Calculated properties

Compound  Symmetry  System  Theory  Result
Ni₆CuNb  Cmmm  (001) biaxial strain, ε = -2%  PET-OMAD-S (machine-learned potential)  energy relative to the unstrained structure 10.35 meV per atom; mean biaxial stress (tension positive) -7.338 GPa
Ga₂In₃P₂Sb₃  R3m  [0001] axis strained uniaxially by -1%  hybrid DFT (HSE06)  energy relative to the unstrained structure 0.905 meV per atom; longitudinal stress in uniaxial tension (+) or compression (−) -1.002 GPa
Ge5Si  P3m1  +1.6% uniaxial strain along [0001], other dimensions held  r2SCAN-L  energy relative to the unstrained structure 0.023 meV per atom; longitudinal stress in uniaxial tension (+) or compression (−) 2.058 GPa
zinc-blende ZnSe  F-43m  [110] axis strained uniaxially by +4.5%  DFT-PBEsol  energy relative to the unstrained structure 9.674 meV per atom; longitudinal stress in uniaxial tension (+) or compression (−) 3.249 GPa
ZnAl2SeTe3  P1  -2.25% uniaxial strain along [001]  vdW-DF-C09  energy relative to the unstrained structure 2.494 meV per atom; longitudinal stress in uniaxial tension (+) or compression (−) -1.244 GPa
SnCaTe₂  P4/mmm  (001) biaxial strain, ε = -3%  DFT (r2SCAN)  energy relative to the unstrained structure 23.64 meV per atom; mean biaxial stress (tension positive) -4.165 GPa
FeSi-type RuSi  P213  +3% uniaxial strain along [001]  DFT (r2SCAN)  energy relative to the unstrained structure 6.679 meV per atom; longitudinal stress in uniaxial tension (+) or compression (−) 5.301 GPa
NbCoGa2  P4/mmm  -1% uniaxial strain along [100]  MACE-MPA-0 (machine-learned potential)  energy relative to the unstrained structure 0.441 meV per atom; longitudinal stress in uniaxial tension (+) or compression (−) -1.023 GPa
Al₂InNP₂  I-4m2  under uniaxial strain of -4.5% in the [001] direction, other dimensions fixed  DFT (r2SCAN)  energy relative to the unstrained structure 14.15 meV per atom; longitudinal stress in uniaxial tension (+) or compression (−) -5.607 GPa
RbBrF₂  R-3m  (0001) biaxial strain, ε = -0.75%  vdW-DF-cx  energy relative to the unstrained structure 0.255 meV per atom; mean biaxial stress (tension positive) -0.174 GPa
Al₅In₂P₃As₄  R3m  [0001] axis strained uniaxially by -4.5%  r2SCAN+D4  energy relative to the unstrained structure 20.20 meV per atom; longitudinal stress in uniaxial tension (+) or compression (−) -6.134 GPa
L12 Rh₃V  -  [001] axis strained uniaxially by -1.2%  PET-MAD-S 1.6 (machine-learned potential)  energy relative to the unstrained structure 1.584 meV per atom; longitudinal stress in uniaxial tension (+) or compression (−) -3.206 GPa